Calculated properties

- diffusion of the pair of substitutional S and a vacancy on Ni sites along the Σ5 (310)[001] symmetric tilt grain boundary in fluorite NiSi2: DFT-PBEsol (remark: not checked against measurements; the defect's lowest form includes an antisite, and might come apart) E$_{seg}$ relative to the same defect in bulk NiSi$_{2}$ (negative = bound) -2.65 eV